Computed values

ZrZnCuIn (F-43m, No. 216) was studied in HSE03, where its density of states within about 0.2 eV of the Fermi level equals 0.322 states/eV per atom, its mean Fermi velocity equals 5.478 10⁵ m/s, its shear modulus (Hill average) equals 38.51 GPa, its Young's modulus (Hill average) equals 103.0 GPa, its elastic constant C11 equals 139.9 GPa and its elastic constant C12 equals 88.59 GPa.

Within r2SCAN meta-GGA, ordered Zr0.5Ti0.5PdCuAl (P-4m2, No. 115) is found to have a density of states within about 0.2 eV of the Fermi level of 0.440 states/eV per atom.

Y2HfAs3 (P-3m1) was studied in AM05, where its density of states within about 0.2 eV of the Fermi level equals 0.279 states/eV per atom.

Within HSE06 hybrid DFT, Fe2CrCSn (P4/mmm) (+1.5% uniaxial strain along [001]) is found to have a density of states within about 0.2 eV of the Fermi level of 0.326 states/eV per atom, a spin polarisation near the Fermi level of 7.44 % and a largest spin moment on one atom of 3.290 μB.

Within r2SCAN meta-GGA, MgTaAu2 (Pmmm, No. 47) (using the MgTaIr2 cell parameters) is found to have a density of states within about 0.2 eV of the Fermi level of 0.594 states/eV per atom and a mean Fermi velocity of 5.078 10⁵ m/s.

Within HSE06 hybrid DFT, LaYGaSi (F-43m, No. 216) is found to have a density of states within about 0.2 eV of the Fermi level of 0.481 states/eV per atom, a mean Fermi velocity of 5.682 10⁵ m/s, an elastic constant C11 of 53.48 GPa, an elastic constant C12 of 71.32 GPa and an elastic constant C44 of 20.52 GPa.

Heusler ScPd2In was studied in r2SCAN meta-GGA, where its density of states within about 0.2 eV of the Fermi level equals 0.472 states/eV per atom, its mean Fermi velocity equals 6.848 10⁵ m/s, its Drude plasma energy (mean over directions) equals 5.893 eV and its resistivity times mean free path, ρλ (mean over directions) equals 10.02 10⁻¹⁶ Ω m².

Within r2SCAN-L, YCuGa5 (P4/mmm, No. 123) is found to have a density of states within about 0.2 eV of the Fermi level of 0.384 states/eV per atom.

Within HSE06 hybrid DFT, Ta2PtPd (Cmmm, No. 65) (under biaxial strain of +0.5% in the (001) plane) is found to have a density of states within about 0.2 eV of the Fermi level of 0.479 states/eV per atom, a mean Fermi velocity of 6.656 10⁵ m/s, an energy relative to the unstrained cell of 1.238 meV/atom and a mean in-plane stress, positive in tension of 2.575 GPa.

Within r2SCAN meta-GGA, CaAu2Ga3 (P6/mmm) is found to have a density of states within about 0.2 eV of the Fermi level of 0.280 states/eV per atom, a Drude plasma energy (mean over directions) of 6.780 eV, a Drude plasma energy (in the basal plane) of 6.609 eV, a Drude plasma energy (along c) of 7.110 eV, a resistivity times mean free path, ρλ (mean over directions) of 12.14 10⁻¹⁶ Ω m² and a resistivity times mean free path, ρλ (in the basal plane) of 12.11 10⁻¹⁶ Ω m².

CoAg3Zn4 (P4/mmm, No. 123) was studied in r2SCAN meta-GGA, where its density of states within about 0.2 eV of the Fermi level equals 0.286 states/eV per atom.

SnMoTe4 (P-6m2, No. 187) was studied in rMS-RPBEl, where its density of states within about 0.2 eV of the Fermi level equals 0.309 states/eV per atom.

Within DFT-LDA, CuGaSe2 (P3m1, No. 156) is found to have a density of states within about 0.2 eV of the Fermi level of 0.179 states/eV per atom and a mean Fermi velocity of 2.851 10⁵ m/s.

Within HSE06 hybrid DFT, HfZrMoIr (P4mm, No. 99) is found to have a density of states within about 0.2 eV of the Fermi level of 0.637 states/eV per atom and a mean Fermi velocity of 4.198 10⁵ m/s.

Within mBEEF, Ta3Ga (Pm-3n, No. 223) is found to have a density of states within about 0.2 eV of the Fermi level of 1.350 states/eV per atom.

NbCo5 (P-62m, No. 189) (using the MnCo5 cell parameters) was studied in r2SCAN meta-GGA, where its density of states within about 0.2 eV of the Fermi level equals 1.021 states/eV per atom, its spin polarisation near the Fermi level equals -39.33 % and its largest spin moment on one atom equals 1.557 μB.